Calculated properties

mBJ gives orthorhombic Sn2SiGeO8 in No. 47 a harmonic average of the effective mass of holes over crystal directions of 2.209 m_e.